{"formula": "non-crystalline InGaZnO4", "case": "In atom (neighbours O at 2.05, 2.12, 2.16, 2.29 and 2.44 Å; nearest metal Ga at 2.98 Å; 2.03 Å from the defect) with the most spin in its sphere at an O vacancy (charge +1; the missing O was bonded to 2 In and 2 Ga; nearest metals In at 2.0 Å, Ga at 2.1 Å, Ga at 2.3 Å, In at 2.6 Å and Zn at 2.9 Å)", "xc": "r2SCAN", "remark": "not checked against measurements; a learned potential made the glass; it may ionize in a larger cell; this method's Ga and In couplings were 30 to 70% too small in two measured radicals; the isotropic part lacks core polarization; this form is never the stable one in HSE06", "isotropic ¹¹⁵In hyperfine coupling [MHz]": 1834, "principal ¹¹⁵In hyperfine value (smallest in size) [MHz]": 1782, "principal ¹¹⁵In hyperfine value (middle in size) [MHz]": 1784, "principal ¹¹⁵In hyperfine value (largest in size) [MHz]": 1936}
{"formula": "amorphous indium-gallium oxide (3:1 In:Ga)", "case": "In atom (neighbours O at 2.09, 2.13, 2.19, 2.28, 2.36 and 2.38 Å; nearest metal In at 3.10 Å; 4.92 Å from the defect) at an O vacancy (charge +1; the missing O was bonded to 1 In and 2 Ga; nearest metals Ga at 1.7 Å, In at 2.1 Å, Ga at 2.1 Å, Ga at 3.2 Å and In at 3.2 Å)", "xc": "LAK on r²SCAN geometries", "remark": "not checked against measurements; a learned potential made the glass; the isotropic part lacks core polarization; this form is never the stable one in HSE06", "isotropic ¹¹⁵In hyperfine coupling [MHz]": 80.0, "principal ¹¹⁵In hyperfine value (smallest in size) [MHz]": 77.0, "principal ¹¹⁵In hyperfine value (middle in size) [MHz]": 78.0, "principal ¹¹⁵In hyperfine value (largest in size) [MHz]": 85.0}
{"formula": "amorphous In-Ga-Zn oxide (In:Ga:Zn = 3:1:1)", "case": "In atom (neighbours O at 2.02, 2.05, 2.09 and 2.14 Å; nearest metal In at 3.14 Å; 2.15 Å from the defect) at an O vacancy (charge +1; the missing O was bonded to 4 In; nearest metals In at 2.2 Å, In at 2.2 Å, In at 2.3 Å, In at 2.3 Å and Ga at 3.8 Å)", "xc": "HSE06 on r²SCAN geometries", "remark": "not checked against measurements; a learned potential made the glass; it may ionize in a larger cell; this method's Ga and In couplings were 30 to 70% too small in two measured radicals; the isotropic part lacks core polarization; this form is never the stable one in HSE06", "isotropic ¹¹⁵In hyperfine coupling [MHz]": 108, "principal ¹¹⁵In hyperfine value (smallest in size) [MHz]": 101, "principal ¹¹⁵In hyperfine value (middle in size) [MHz]": 102, "principal ¹¹⁵In hyperfine value (largest in size) [MHz]": 121}